Crystal & Case & Method & Remark & Reaction energy for filling the oxygen vacancy with ½F$_2$ (charge state 0 → +1, Fermi level at the CBM, negative if favorable) [eV] & Reaction energy for filling the oxygen vacancy with ½F$_2$ (charge state +2 → +1, Fermi level at the CBM, negative if favorable) [eV] \\
\hline
F on O's site in amorphous InGaZnO4 & at an O site originally bonded to Zn at 1.91 Å, In at 2.09 Å, In at 2.18 Å, In at 2.27 Å & HSE06 hybrid DFT & a learned potential made the glass; not checked against measurements; one site in one model & -3.85 & -5.19 \\